Simulation summary

Formula & Space group & Functional & Mean distance from Si to its 4 nearest neighbours [Å] & Mean distance from Ge to its 4 nearest neighbours [Å] \\
\hline
monoclinic Ba$_2$Zn$_4$SiGe$_3$O$_{14}$ & Pm & r2SCAN & 1.637 & 1.761 \\